Calculated properties

Task: estimate the HSE06 + one-dimensional multiphonon theory result for interstitial Ru in monoclinic HfO2 [P21/c] (net spin 0 μB at charge 0 and 1 μB at charge -1, in a metastable form at charge 0) (remark: a lower electronic state was found; one charge is never the lowest (negative U); such values missed their lab check badly, and real capture can be far faster).
Answer: direct multiphonon capture cross-section at 300 K (electron capture at charge 0) 2.7e-15 cm², direct multiphonon capture cross-section at 150 K (electron capture at charge 0) 3.8e-15 cm², direct multiphonon capture cross-section at 450 K (electron capture at charge 0) 2.2e-15 cm², direct multiphonon capture coefficient at 300 K (electron capture at charge 0) 2.6e-08 cm³/s and activation energy of the capture cross-section near 300 K (electron capture at charge 0) -0.01 eV

Task: estimate the HISS + one-dimensional multiphonon theory with HSE06 coupling result for Pt on Ga's site in wurtzite GaN [P63mc] (net spin 1 μB at charge +2 and 2 μB at charge +1) (remark: such values missed their lab check badly, and real capture can be far faster).
Answer: direct multiphonon capture cross-section at 300 K (hole capture at charge +1) 1.1e-16 cm²